Computed values

1. aqueous [TeO(OH)2(H2O)], seesaw, singlet: ωB97M-V/SMD//B3LYP-D4 with no outer waters Te–oxo bond order (Wiberg) 1.16, lowest Te–OH Wiberg bond index 0.67, highest WBI among the Te–OH bonds 0.70, Te–OH2 Wiberg bond index 0.10
2. gallium phosphide, vacancy–vacancy complex (V<sub>Ga</sub>–V<sub>P</sub>), charge +1, spin 1/2, about Cs symmetry, nucleus: Ga with 4 P at 2.31 to 2.41 Å, 4.48 Å from the atom with the most spin, mean of 2 alike: r²SCAN on HSE06 geometries atomic spin population (Voronoi partitioning) -0.001 electrons
3. amorphous SiO<sub>2</sub> with 4.1×10¹⁴ OH/cm², reaction O-H* + Ru(EtCp)2 → O-Ru(EtCp)* + EtCpH (Ru(EtCp)2 = bis(ethylcyclopentadienyl)ruthenium) at a full inhibitor layer of benzotriazole (bound by benzotriazole + OH* → C6H4N3* + H2O; 2.1 per nm²), 1.45 nm² cell, gas at 10 Pa: transition-state theory on ωB97M-V//r²SCAN+rVV10 (remark: not checked against measurements; one patch of a glass that a learned potential made; the separated products may be too high; the slab has a lower form; with estimated vibrations) Arrhenius activation energy for desorption of the gaseous product at 250 °C 1.08 eV, common logarithm of k<sub>des</sub> in s⁻¹ for the volatile product at 250 °C 7.4
4. HfO<sub>2</sub> (polar orthorhombic, No. 29) doped with Al on 3.12% of cation sites and F on 1.56% of anion sites, stress-free, one quasi-random Hf31AlO63F cell, single domain, axis 1 the long one and 3 along the polarization as counted from fluorite: PBEsol (remark: not checked against measurements) d33 -1.9 pm/V, d31 -3.6 pm/V, d32 -1.9 pm/V, d15 -3.7 pm/V, d24 7.2 pm/V, effective d33,f of a film clamped by its substrate, along c -3.52 pm/V
5. surface reaction SiClF<sub>2</sub>_ads → SiClF_ads + F_ads on CoSi(100), Co/Si termination: rev-vdW-DF2 (remark: not checked against measurements) reaction energy relative to isolated adsorbed species, without coadsorbate interactions 0.58 eV
6. otherwise clean Ge(001)-(2×1) surface, reaction Cl* + H* → HCl(g) (recombinative desorption) at the two atoms of one dimer (Ge-Cl and Si-H), 2.56 nm² cell: rev-vdW-DF2//r²SCAN+rVV10 (remark: not checked against measurements) energy change of reaction, final state = separated products 1.95 eV, reaction energy to the adsorbed products, before desorption 1.79 eV, desorption energy of the volatile product 0.17 eV
7. H-covered GaN(0001), reaction Al(CH3)3(g) + H* → Al(CH3)2* + CH4(g) (exchange with a surface group; the molecule's C atom bonds to the surface group's H atom, and the rest of the molecule stays on the surface) at a surface Ga atom, H on three top atoms in four, 1.05 nm² cell: ωB97M-V//r²SCAN+rVV10 (remark: not checked against measurements; other bonds change too) energy change on going from the separated reactants to the separated products -1.53 eV, reaction energy to the adsorbed product state, referenced to the separated reactants, before desorption -1.66 eV, desorption energy of the volatile product 0.14 eV
8. surface reaction CHNH_ads → CNH_ads + H_ads on CoAl(110), Al/Co termination: rev-vdW-DF2 (remark: this method missed its lab check) activation barrier relative to the adsorbed reactant 0.99 eV